DFT results

Within rVV10, trigonal Pt₂VSSe₅ (P3m1) (ferromagnetic (0001) planes stacked antiferromagnetically) is found to have a density of states within about 0.4 eV of the Fermi level of 0.427 states/eV per atom, a largest spin moment on one atom of 1.467 μB and an energy relative to the ferromagnetic start of -0.29 meV per V atom.